DFT results

Within PBEsol on r2SCAN+rVV10 geometries, an unsupported 6-cation-layer (111) slab cleaved from ferroelectric o-Hf0.5Zr0.5O2 (Pca21) (polar axis c, Hf and Zr in alternate planes, with 1 × (OH⁻ added on the positive face and H⁺ added on the negative face), doped with 2 La for Hf and 1 O vacancy per 45 Å² cell, dopants in the outermost cation layer at the polarization's negative face) (remark: the same calculation in r2SCAN+rVV10 missed its lab check; the doped film is only metastable with the dopants in the middle) is found to have an energy of segregation from the slab's innermost layers (negative when energetically favourable) of -0.959 eV per La. Within one-shot HSE06 on r2SCAN+rVV10 orbitals and geometries, an unsupported 6-cation-layer (111) slab cleaved from ferroelectric o-ZrO2 (Pca21) (polar axis c, with 1 × (OH⁻ added on the positive face and H⁺ added on the negative face), doped with 1 La for Zr and 1 interstitial H per 46 Å² cell, dopants in the outermost cation layer at the polarization's negative face) (remark: the same calculation in r2SCAN+rVV10 missed its lab check) is found to have an energy of segregation from the slab's innermost layers (negative when energetically favourable) of -2.080 eV per La. Within one-shot HSE06 on r2SCAN+rVV10 orbitals and geometries, a freestanding (111)-oriented monoclinic HfO2 (P21/c) thin film with a thickness of 6 cation layers (bare surfaces, 1 La_Hf paired with 1 H_i per 49 Å² of cell area, dopants in the cation layer just below the surface) (remark: the same calculation in r2SCAN+rVV10 missed its lab check) is found to have an energy of segregation from the slab's innermost layers (negative when energetically favourable) of -1.135 eV per La.